Simulation summary

Task: estimate the r²SCAN result for zinc interstitial migration in theta-alumina (path: the lowest for long-range travel along one line, charge +2) (remark: not checked against measurements).
Answer: migration barrier 0.90 eV, migration volume (positive if pressure raises the barrier) -1.0 Å³, slope of the migration barrier with tensile biaxial strain in the (001) plane -169 meV/% and slope of the migration barrier with tensile strain under uniaxial stress along [100] -29 meV/%

Q: What does HSE give for potassium interstitial migration in rutile germanium dioxide (path: the lowest for long-range travel along one line, charge +1) (remark: not checked against measurements)?
A: The migration barrier is 0.22 eV, the migration volume (positive if pressure raises the barrier) is 1.1 Å³, the slope of the migration barrier with tensile biaxial strain in the (001) plane is -22 meV/%, the slope of the migration barrier with tensile strain under uniaxial stress along [100] (minimum over orientations) is -34 meV/% and the slope of the migration barrier with tensile strain under uniaxial stress along [100] (maximum over orientations) is 21 meV/%.